Computed values

| compound | space group | system | theory | aggregate shear-wave velocity V$_S$ [km s⁻¹] | Debye temperature (elastic) [K] |
|---|---|---|---|---|---|
| ordered AlAs$_{0.2}$Sb$_{0.8}$ | I-4, no. 82 | - | r²SCAN | 2.899 | 315.4 |
| NiUP$_2$ | P4/nmm, no. 129 | - | PBEsol | 2.727 | 365.4 |
| ordered Ga$_{0.2}$Al$_{0.8}$Sb$_{0.4}$As$_{0.6}$ | I-4m2, no. 119 | - | PBEsol | 2.860 | 323.1 |
| Ga$_6$MoNb | P4/mmm, no. 123 | lattice parameters set to NbMoAl$_6$ values | PBEsol | 2.927 | 391.5 |
| FeCrSrP$_2$ | I-4m2, no. 119 | - | PBEsol | 2.992 | 389.1 |
| PbSn$_3$Au$_2$Sr$_3$ | P-1, no. 2 | P1-ordered, unlike-pair fraction 0% | PET-OMAD-S (machine-learned potential) | 1.650 | 180.2 |
| AlCoRuTi | Pmmm, no. 47 | - | PBEsol | 3.966 | 561.3 |
| CoGdGe$_3$ | I4mm, no. 107 | - | r²SCAN | 2.600 | 331.6 |